Calculated properties

Task: estimate the rev-vdW-DF2 result for ZrNb2SeTe5 (space group P3m1, No. 156).
Answer: ΔHf -0.6 eV atom⁻¹

Q: What does HSE06 give for Cr3Hf2Ta3C8 (space group P2/m) (remark: doubtful: it includes the strain energy of another functional's geometry)?
A: The ΔHf is -0.4 eV atom⁻¹.

Q: What does HSE06 give for CaAgAuSiTe3Se (space group P1)?
A: The ΔHf is -0.6 eV atom⁻¹.

Task: estimate the HSE06 result for GaCu4Y (space group Cmmm, No. 65) (remark: doubtful: it includes the strain energy of another functional's geometry).
Answer: ΔHf -0.3 eV atom⁻¹

Task: estimate the vdW-DF3-opt2 result for Ba2SeH2 (space group I4/mmm, No. 139) (remark: doubtful: it includes the strain energy of another functional's geometry).
Answer: ΔHf -1.2 eV atom⁻¹

Q: What does r²SCAN-L give for AlPd2Pt (space group Fmmm, No. 69) (remark: doubtful: it includes the strain energy of another functional's geometry)?
A: The ΔHf is -0.6 eV atom⁻¹.

Task: estimate the HSE06 result for Al7AsSb6 (space group I-4m2, No. 119).
Answer: ΔHf -0.3 eV atom⁻¹

Q: What does rev-vdW-DF2 give for Ge2S3 (space group R-3, No. 148)?
A: The ΔHf is -0.2 eV atom⁻¹.